HSE06-D3(BJ)//r2SCAN+rVV10 run on hydroxylated monoclinic ZrO2(-111) facet bearing 4.5 bridging OH groups per square nanometer, reaction Ru(tmm)(CO)3 → Ru(tmm)(CO)2* + CO (Ru(tmm)(CO)3 = tricarbonyl(trimethylenemethane)ruthenium) at a full inhibitor layer of acetylacetone (enol) (bound by Hacac + OH* → C5H7O2* + H2O; 3.0 per nm²), less one molecule per cell,, 1.33 nm² cell (remark: not checked against measurements; a spectator ligand has slipped on or left its metal; the reference layer relaxed to a lower form) finished: transition-state energy (relative to the separated reactants) = 1.37 eV, activation barrier (from the adsorbed state) = 2.04 eV, shift of the transition-state energy by the inhibitor (inhibited less uninhibited surface, each at its best site) = 0.66 eV, reaction energy (from the separated reactants to the adsorbed products) = 0.96 eV, reaction energy (from the separated reactants to the separated products) = 1.08 eV
optB88-vdW//r2SCAN+rVV10 run on bare Ru(0001) slab, reaction Hf(NMe2)4 → C8H23HfN4* + H* (by C-H scission; Hf(NMe2)4 = tetrakis(dimethylamido)hafnium) at a full inhibitor layer of ethanethiol (bound by EtSH → C2H5S* + ½ H2; 6.3 per nm²), 1.57 nm² cell (remark: not checked against measurements) finished: transition-state energy (relative to the separated reactants) = 2.03 eV, activation barrier (from the adsorbed state) = 2.81 eV, shift of the transition-state energy by the inhibitor (inhibited less uninhibited surface, each at its best site) = 4.76 eV
optB88-vdW//r2SCAN+rVV10 run on SiOCH, modeled as methylated amorphous SiO2 with 2.8 Si-CH3 and 1.4 OH per nm², reaction [C2H3O2]* + Ru(tmm)(CO)3 → [C2H3O2]Ru(tmm)(CO)2* + CO (Ru(tmm)(CO)3 = tricarbonyl(trimethylenemethane)ruthenium) at a full inhibitor layer of acetic acid (bound by AcOH + OH* → C2H3O2* + H2O; 0.7 per nm²), 1.45 nm² cell (remark: not checked against measurements; an unconfirmed saddle; one patch of a glass that a learned potential made; the slab may have a lower form) finished: transition-state energy (relative to the separated reactants) = 1.31 eV, activation barrier (from the adsorbed state) = 1.98 eV
optB88-vdW//r2SCAN+rVV10 run on bare W(110) slab, reaction Hf(NEtMe)4 → Hf(NEtMe)3* + NEtMe* (Hf(NEtMe)4 = tetrakis(ethylmethylamido)hafnium) at a full inhibitor layer of (dimethylamino)trimethylsilane (bound by SiMe3(NMe2) → SiC5H14N* + ½ H2; 2.0 per nm²), 1.48 nm² cell (remark: not checked against measurements; the inhibitors move aside, over an unknown barrier) finished: transition-state energy (relative to the separated reactants) = 1.44 eV, shift of the transition-state energy by the inhibitor (inhibited less uninhibited surface, each at its best site) = 4.12 eV, reaction energy (from the separated reactants to the adsorbed products) = 0.56 eV
optB88-vdW//r2SCAN+rVV10 run on a-InGaZnO4 (6.9 OH/nm²), reaction O-[C3H9Si]* + Hf(NMe2)4 → O-Hf(NMe2)3* + [C3H9Si]NMe2 (Hf(NMe2)4 = tetrakis(dimethylamido)hafnium) at a full inhibitor layer of (dimethylamino)trimethylsilane (bound by SiMe3(NMe2) + H* → SiC3H9* + C2H7N; 3.4 per nm²), 1.16 nm² cell (remark: not checked against measurements; from a constrained structure, not a true saddle; one patch of a glass that a learned potential made; the slab has a lower form) finished: transition-state energy (relative to the separated reactants) = 1.87 eV, activation barrier (from the adsorbed state) = 2.74 eV
PBE0-D3(BJ) on r2SCAN+rVV10 geometries run on organosilicate glass (SiCOH) with 25% of its bridges as Si-CH2-Si (Si32C16O48H32 model), reaction Si-O + H2O → Si-OH + H-O of one molecule with one Si-O bond, mean over 3 typical bonds (remark: barely checked against measurements; the glass is a bond-switching model; probably about 0.2 eV too low, to judge by coupled cluster on molecules) finished: transition-state energy (relative to the free gas and the empty glass) = 1.51 eV, activation barrier (from the molecule's lowest state beside the bond) = 1.99 eV
r2SCAN+rVV10 run on bare Cu(111) slab, reaction [C4H9S]* + HfCp2Cl2 → Cl* + [C4H9S]Hf(C5H5)2Cl (HfCp2Cl2 = dichlorobis(cyclopentadienyl)hafnium) at a full inhibitor layer of butanethiol (bound by BuSH → C4H9S* + ½ H2; 6.1 per nm²), 1.48 nm² cell (remark: not checked against measurements; a structure isn't fully relaxed; an inhibitor lifts off the surface, over an unknown barrier; from a constrained structure, not a true saddle; its electronic state is in doubt) finished: transition-state energy (relative to the separated reactants) = 2.71 eV, activation barrier (from the adsorbed state) = 3.16 eV
PBE0-D3(BJ) on r2SCAN+rVV10 geometries run on amorphous phase of HfO2, reaction Hf-O + H2O → Hf-OH + H-O of one molecule with one Hf-O bond, at one 1.92 Å bond picked for a low transition state and for a low product, with the attacked Hf bonded to 7 O, and the leaving O to 2 Hf at an angle of 113° to the bond (remark: barely checked against measurements; a learned potential made the glass; other bonds change too; probably about 0.2 eV too low, to judge by coupled cluster on molecules; the search is unsure in glasses with a metal; the attacked bond doesn't fully break) finished: transition-state energy (relative to the free gas and the empty glass) = -0.99 eV, activation barrier (from the molecule's lowest state beside the bond) = 0.20 eV